DFT results

gas-phase oxidative addition Ir(EtCp) + H2O → IrH(EtCp)(OH) | ωB97M-V//ωB97X-D3(BJ) | singlet-path transmission coefficient κ (Eckart tunneling, highest TS, 100 °C) 1 | singlet-path transmission coefficient κ (Eckart tunneling, highest TS, 200 °C) 1 | singlet-path transmission coefficient κ (Eckart tunneling, highest TS, 300 °C) 1 | singlet-path transmission coefficient κ (Eckart tunneling, highest TS, 400 °C) 1
the reaction ScCpCl* → ScCl* + (Cp)* on Sc/Si-terminated ScSi(010) (axes c < a < b) | harmonic transition-state theory on RPBE//rev-vdW-DF2 (remark: the program warned about an electronic state; a much lower path may exist) | log₁₀ of the forward rate constant k$_{f}$ (s⁻¹) at 200 °C -2.5 | log₁₀ of the forward rate constant k$_{f}$ (s⁻¹) at 300 °C 0.3 | log₁₀ of the forward rate constant k$_{f}$ (s⁻¹) at 400 °C 2.3 | base-10 logarithm of the per-site reverse rate constant in s⁻¹ at 300 °C and unit coverages 8.2
monoclinic HfO$_{2}$, point defect Fe$_{i}$, charge +2, spin 2, about Ci symmetry, nucleus: Hf with 7 O at 2.04 to 2.22 Å, 2.99 Å from the atom with the most spin, mean of 2 alike | DD-PBE0 on HSE06 geometries | site spin magnetisation (Voronoi-cell integration) -0.001 electrons
hydrolytic scission of the Si–Si bond of the silicon model cluster SiH$_{2}$(SiH$_{3}$)-SiH$_{3}$ in water with F⁻ assistance, 3 additional explicit water molecules, 1 M etchant, direct pathway without adduct formation | r2SCAN-D4/SMD//B3LYP-D4 (remark: this method missed its lab check) | ΔG of the reactant complex vs. separated reactants (25 °C) 29.3 kJ mol⁻¹ | relative free energy of the post-cleavage intermediate carrying a new group on its center (25 °C, sum of isolated reactants set to zero) 93.1 kJ mol⁻¹ | TS2 free energy referenced to the free reactants (H-transfer step, T = 25 °C) 88.9 kJ mol⁻¹ | Gibbs free energy of the product complex relative to the separated reactants at 25 °C -33.9 kJ mol⁻¹
HNMe2 adsorbed on hydroxylated β-Ga2O3(010), with 5.8 terminal OH and 5.8 bridging OH per nm², 0.73 intact molecules per nm² | r2SCAN+rVV10 | net charge of the adsorbed species by Bader partitioning 0.12 e | VL shift upon adsorption -0.43 eV
Ru(0001)-p(2×2)-O (θ = 1/4, hcp sites), surface Ru atom (bonded to O and 9 Ru, and to O of the adsorbate; 1.1 Å below the adsorbate-free surface's top heavy atom; one of 2 alike) beside reacted N2O (split into N2 (on Ru) and O (on Ru)), coverage = 0.99/nm2 | r2SCAN ΔSCF on r2SCAN+rVV10 geometries (remark: other products may be lower) | Ru 3d5/2 core-level binding energy (CLBE, Fermi-level reference, aligned to one measured peak) 280.29 eV | binding energy offset of the ruthenium 3d5/2 photoemission peak from the substrate's own peak 0.29 eV | initial-state component of the Ru 3d5/2 binding energy shift with respect to the substrate line 0.38 eV | core-hole screening contribution to the Ru 3d5/2 BE shift relative to the substrate signal -0.09 eV
NiAs-type CuSn in P63/mmc, r2SCAN structure | LAK + Boltzmann transport with a constant mean free path (remark: the same calculation in r2SCAN missed its lab check) | Hall carrier concentration n$_{H}$ at 295 K (from the magnitude of the mean R$_{H}$) 15.1 ×10²² cm⁻³ | ratio of Hall mobility to mean free path (in nm) at 295 K 0.431 cm²/(V s)
amorphous In2O3, O atom (bonded to 4 In; 2.78 Å from the defect) at an O vacancy holding one H (charge +1; as H on metal; the missing O was bonded to 3 In; nearest metals In at 1.9 Å, In at 2.0 Å, In at 2.9 Å, In at 3.6 Å and In at 3.7 Å) | LAK on r2SCAN geometries (remark: such values missed their lab check; a learned potential made the glass) | ¹⁷O quadrupole coupling constant (C_Q) 2.66 MHz